Crystal, Space group, System, Functional, Remark, Electron effective mass m* [m_e], observed
cubic K3Bi, -, pressurized to 1 GPa, LDA (VWN), doubtful: the gap is so narrow that the bands may be inverted, 0.05, -
Li3 Sb1, Fm-3m, under +5.4% shear between [001] and [110], GLLB-SC, "doubtful: differences from other cells or methods may come from unequal k-meshes, smearings or other settings", 0.36, -
B2 N1 P1, P-4m2, -, DFT-PBEsol, doubtful: the gap is so narrow that the bands may be inverted, 0.23, -
vacancy-ordered double perovskite Rb2TiCl6, Fm-3m, -, TPSS, doubtful, 2.61, -
Ge2STe, R3m, +1.5% biaxial strain in the (0001) plane, mBJ, -, 0.26, -
InBPSb, R3m, +3% biaxial strain in the (0001) plane, r2SCAN+rVV10, -, 0.17, -
KTaO3, Pm-3m, at 15 GPa, DFT (LDA), -, 0.36, "KTaO3 (perovskite, Pm-3m) at ambient pressure: electron mass = 0.8 m_e (density-of-states, Seebeck coefficient)"
F1 Li1, Fm-3m, +1.5% axial strain in the [001] direction, WC, -, 0.88, -